DFT results

* Sc₂SbS (space group Pnma): r²SCAN specific surface energy of the easiest face in its most favourable termination 0.86 J/m², WF of the most easily formed facet in its most stable termination 4.22 eV